Simulation summary

Within r2SCAN, Ag on the Ba site (AgBa) in rhombohedral BaTiO3 is found to have a Bader charge of the Ag atom in charge state +1 of 1.14 e and a Bader charge of the Ag atom in charge state -1 of 0.70 e.
Within r2SCAN+rVV10, Ag on the In site (AgIn) in InSb is found to have a Bader charge of the Ag atom in charge state 0 of -0.12 e, a Bader charge of the Ag atom in charge state -1 of -0.12 e and a Bader charge of the Ag atom in charge state -2 of -0.13 e.
Within r2SCAN, Ag on the C site (AgC) in orthorhombic Si2CN4 in Aea2 is found to have a Bader charge of the Ag atom in charge state +1 of 0.75 e, a Bader charge of the Ag atom in charge state -1 of 0.63 e and a Bader charge of the Ag atom in charge state -3 of 0.38 e.
Within r2SCAN, Ag on the Nb site (AgNb) in B-Nb2O5 in C2/c is found to have a Bader charge of the Ag atom in charge state +6 of 1.32 e, a Bader charge of the Ag atom in charge state +5 of 1.30 e, a Bader charge of the Ag atom in charge state +3 of 1.36 e, a Bader charge of the Ag atom in charge state -3 of 1.17 e and a Bader charge of the Ag atom in charge state -4 of 0.86 e.